Pb3SnSe4 in P-1, neutral Sn-on-Se antisite (next to 5 Pb and 1 Sn), 32-atom cell / LDA / calculated gap between filled and empty levels: 0.000 eV
Cs$_2$PoAt$_6$ in #225, tellurium dopant on a polonium site, substitution level 1/4 / r2SCAN / substitution energy: 0.49 eV
ScInGe$_2$O$_7$ in #5, neutral indium self-interstitial, 33 atoms per supercell / PBEsol / calculated widest gap near the Fermi level: 1.489 eV / calculated gap between filled and empty levels: 0.000 eV
CoCr2Te4 in C2/m, (001) surface, 11.6 Å film / HSE12 / work function: 5.08 eV